A surface Zn atom (bonded to 4 O; 1.6 Å below the adsorbate-free surface's top heavy atom) beside intact adsorbed SiH(NMe2)3 on bare amorphous InGaZnO4 (coverage 0.86 per nm²) was studied in HSE06 ΔSCF on r2SCAN+rVV10 geometries (remark: its lab check passed, but had no case like this; one small patch, and a learned potential made the glass; its calibration, in a metal, may not carry over; at best metastable, as a reacted form is lower; a bond of the surface opens), where its Zn 2p3/2 core ionization energy (relative to the vacuum level of the surface with no adsorbate, calibrated using one experimental peak) equals 1027.44 eV.
A surface Zn atom (bonded to 3 O, and to N of the adsorbate; 1.1 Å below the adsorbate-free surface's top heavy atom) beside the adsorbed product of the step O-H* + Zr(NMe2)4 → O-Zr(NMe2)3* + HNMe2 on hydroxylated wurtzite ZnO(0001) surface with 5.6 OH per nm² in bridge sites (coverage 0.92 per nm²) was studied in HSE06 ΔSCF on r2SCAN+rVV10 geometries (remark: its lab check passed, but had no case like this; the slab has an unscreened polarization field; the slab's own field lowers the top's lines by roughly 0.2 eV against the substrate's; its calibration, in a metal, may not carry over; the product may have lower forms), where its Zn 2p3/2 core ionization energy (relative to the vacuum level of the surface with no adsorbate, calibrated using one experimental peak) equals 1024.27 eV.